Calculations on H migration by the interstitial mechanism in Ti2N (P42/mnm) with RPBE on rescaled r²SCAN geometries (remark: not checked against measurements) yield a migration energy E$_m$ along [001] excluding zero-point energy of 0.08 eV and a diffusion barrier along [001] with r2SCAN zero-point correction of 0.02 eV.
Calculations on F$_{\mathrm{i}}$ migration in hexagonal TaN (P$\bar{6}$m2) with RPBE on rescaled r²SCAN geometries (remark: not checked against measurements; a lower path may have been missed) yield a migration energy E$_m$ along [001] excluding zero-point energy of 3.34 eV and a diffusion barrier along [001] with r2SCAN zero-point correction of 3.31 eV.
Calculations on H$_{\mathrm{i}}$ migration in tetragonal CuAl$_2$ (I4/mcm) with r²SCAN+rVV10 on rescaled r²SCAN geometries (remark: not checked against measurements; in at least one functional the barrier is too small to resolve) yield a migration energy E$_m$ along [001] excluding zero-point energy of 0.06 eV and a diffusion barrier along [001] with r2SCAN zero-point correction of 0.00 eV.
Calculations on H$_{\mathrm{i}}$ migration in hexagonal MoC (P$\bar{6}$m2) with r²SCAN+rVV10 on rescaled r²SCAN geometries (remark: not checked against measurements; the barrier along one axis is at rougher settings; one hop wasn't confirmed by a DFT saddle, so a barrier may be higher) yield a migration energy E$_m$ along [001] excluding zero-point energy of 0.51 eV and a diffusion barrier along [001] with r2SCAN zero-point correction of 0.40 eV.
Calculations on P$_{\mathrm{i}}$ migration in hexagonal Ru (P6$_3$/mmc) with PBEsol on rescaled r²SCAN geometries (remark: not checked against measurements; the small cell strains the interstitial, raising its energy; the small cell strains the saddle, raising its energy) yield a migration energy E$_m$ along [001] excluding zero-point energy of 0.95 eV and a diffusion barrier along [001] with r2SCAN zero-point correction of 0.93 eV.
With r²SCAN+rVV10 on rescaled r²SCAN geometries, we obtain for H$_{\mathrm{i}}$ migration in hexagonal Re (P6$_3$/mmc) (remark: the same calculation in r2SCAN missed its lab check on activation energies) a migration energy E$_m$ along [001] excluding zero-point energy of 0.47 eV and a diffusion barrier along [001] with r2SCAN zero-point correction of 0.55 eV.
Calculations on O$_{\mathrm{i}}$ migration in orthorhombic TiSi$_2$ (Cmcm) with RPBE on rescaled r²SCAN geometries (remark: not checked against measurements; reaching this path from the most stable site may cost more) yield a migration energy E$_m$ along [001] excluding zero-point energy of 0.59 eV and a diffusion barrier along [001] with r2SCAN zero-point correction of 0.57 eV.
Calculations on O$_{\mathrm{i}}$ migration in hexagonal Ti$_5$Si$_3$ (P6$_3$/mcm) with RPBE on rescaled r²SCAN geometries (remark: not checked against measurements) yield a migration energy E$_m$ along [001] excluding zero-point energy of 2.23 eV and a diffusion barrier along [001] with r2SCAN zero-point correction of 2.23 eV.
With PBEsol on rescaled r²SCAN geometries, we obtain for H$_{\mathrm{i}}$ migration in hexagonal WC (P$\bar{6}$m2) (remark: not checked against measurements) a migration energy E$_m$ along [001] excluding zero-point energy of 0.50 eV and a diffusion barrier along [001] with r2SCAN zero-point correction of 0.38 eV.